With PBEsol, we obtain for Pb substituting for Sb in Pt2Bi3Sb (R-3) (1 in 4) a substitutional energy of 0.60 eV.
With PBE, we obtain for a substitutional N impurity at the C site (N_C) (site 3 of 6) in trigonal TaSi5C6 (#156) (1 out of 24) a substitutional energy of -0.73 eV.
With PET-MAD-S 1.6 (machine-learned potential), we obtain for a substitutional C impurity at the Ge site (C_Ge) (next to 1 Si and 3 Sn) in trigonal Si2GeSn (#156) (1 out of 8) a substitutional energy of 1.39 eV.
Calculations on a substitutional Sb impurity at the Sn site (Sb_Sn) in cubic perovskite BaSnO3 (1 out of 8) with WC (remark: doubtful: it includes the strain energy of another functional's geometry) yield a substitutional energy of 0.92 eV.
Calculations on a substitutional Hg impurity at the Ga site (Hg_Ga) in fluorite-type AuGa2 (1 out of 16) with MACE-MPA-0 (machine-learned potential) yield a substitutional energy of 0.63 eV.
Calculations on a substitutional P impurity at the Si site (P_Si) in 2H-SiC (#186) (1 out of 18) with SevenNet-l3i5 (machine-learned potential) yield a substitutional energy of 0.92 eV.
With PBEsol, we obtain for a substitutional H impurity at the N site (H_N) in rocksalt TiN (#225) (1 out of 16) a substitutional energy of 2.38 eV.
Calculations on a substitutional In impurity at the Zn site (In_Zn) in monoclinic Mg2Zn2SiGeS8 (#12) (1 out of 4) with PBEsol yield a substitutional energy of -0.23 eV.
Calculations on a substitutional I impurity at the Se site (I_Se) (next to 3 W) in trigonal TaWS2Se2 (#156) (1 out of 8) with PBE+D3(BJ) yield a substitutional energy of 0.96 eV.
With PBEsol, we obtain for a substitutional C impurity at the N site (C_N) (next to 3 Al and 1 Ga) in monoclinic GaAlNP (#6) (1 out of 8) a substitutional energy of 2.06 eV.
With MACE-MPA-0 (machine-learned potential), we obtain for a substitutional Si impurity at the N site (Si_N) in hexagonal Hf2N2S (#194) (1 out of 12) a substitutional energy of 6.95 eV.
With r²SCAN+rVV10, we obtain for a substitutional La impurity at the Sr site (La_Sr) in orthorhombic SrB4S7 (#31) (1 out of 4) (remark: doubtful: it includes the strain energy of another functional's geometry) a substitutional energy of 0.96 eV.
Calculations on I substituting for Te (site 1 of 2) in Y4SeSTe4 (Imm2) (1 in 12) with LDA (remark: doubtful: it relaxed to a cell whose proportions differ from the given one's by over 8%) yield a substitutional energy of -0.37 eV.
Calculations on a substitutional As impurity at the S site (As_S) in rhombohedral NaInS2 (#166) (1 out of 14) with PBE (remark: doubtful: it includes the strain energy of another functional's geometry) yield a substitutional energy of 2.54 eV.
With r2SCAN, we obtain for a substitutional P impurity at the O site (P_O) (site 3 of 3) in orthorhombic GeSn3O8 (#71) (1 out of 16) a substitutional energy of 6.35 eV.
With r2SCAN, we obtain for Pb substituting for Al in GaAlAsSb (R3m) (1 in 7) a substitutional energy of 1.47 eV.
With PBEsol, we obtain for a substitutional I impurity at the S site (I_S) (site 2 of 2) in monoclinic Cd5S2SeTe2 (#8) (1 out of 6) a substitutional energy of 0.69 eV.
Calculations on Pb substituting for Ta in TaNbC2 (P3m1) (1 in 9) with PW91 (remark: doubtful: it includes the strain energy of another functional's geometry) yield a substitutional energy of 4.57 eV.
With r2SCAN, we obtain for a substitutional N impurity at the O site (N_O) in cubic Ag2O (1 out of 8) a substitutional energy of 3.15 eV.
Calculations on a substitutional P impurity at the S site (P_S) (next to 3 Cd and 1 Zn) in orthorhombic Cd3ZnSeS3 (#25) (1 out of 12) with PET-MAD-S 1.6 (machine-learned potential) yield a substitutional energy of 2.08 eV.
With AM05, we obtain for Cu substituting for Li in LiHg3 (P63/mmc) (under +1.2% of biaxial strain in the (0001) plane, 1 in 6) (remark: doubtful: it includes the strain energy of another functional's geometry) a substitutional energy of 1.54 eV.
Calculations on a substitutional N impurity at the S site (N_S) (next to 3 Pt) in trigonal SnPtS2Se2 (#156) (1 out of 8) with PBE+D3(BJ) yield a substitutional energy of 3.57 eV.
With PET-OMAD-S (machine-learned potential), we obtain for a substitutional Sb impurity at the Sn site (Sb_Sn) in monoclinic SnPtTe4 (#10) (1 out of 4) (remark: doubtful: it includes the strain energy of another functional's geometry) a substitutional energy of 0.32 eV.
With PBEsol, we obtain for F substituting for O (site 2 of 2) in CdZnSiO4 (I212121) (1 in 16) a substitutional energy of 0.59 eV.
Calculations on In substituting for Ge (site 2 of 2) in GeSi7 (Pm) (1 in 4) with PBE (remark: doubtful: it includes the strain energy of another functional's geometry) yield a substitutional energy of 1.20 eV.
With PBE, we obtain for a substitutional Bi impurity at the Ge site (Bi_Ge) in monoclinic PtPdGeSi (#11) (1 out of 8) (remark: doubtful: it includes the strain energy of another functional's geometry) a substitutional energy of 1.48 eV.
Calculations on a substitutional Ag impurity at the Mg site (Ag_Mg) in orthorhombic MgZnO2 (#26) (1 out of 8) with r²SCAN+D3(BJ)-ATM yield a substitutional energy of 6.81 eV.
With PBE, we obtain for a substitutional C impurity at the N site (C_N) (site 1 of 2) in beta-Si3N4 (#176) (1 out of 24) (remark: doubtful: it includes the strain energy of another functional's geometry) a substitutional energy of 3.28 eV.
Calculations on a substitutional Ge impurity at the As site (Ge_As) (next to 3 Ca and 6 Cd) in hexagonal Ca2Cd2AlAs (#174) (1 out of 6) with PBEsol (remark: doubtful) yield a substitutional energy of 0.36 eV.
With r²SCAN+rVV10, we obtain for In substituting for Pb in beta-PbO (Pbcm) (1 in 16) (remark: doubtful: it includes the strain energy of another functional's geometry) a substitutional energy of 0.50 eV.
With r2SCAN, we obtain for a substitutional As impurity at the P site (As_P) in cristobalite-type BPO4 (1 out of 5) (remark: doubtful) a substitutional energy of 4.15 eV.
Calculations on a substitutional Ga impurity at the Si site (Ga_Si) in cubic Si4C3Ge (#215) (1 out of 32) with PET-MAD-S 1.6 (machine-learned potential) yield a substitutional energy of 0.50 eV.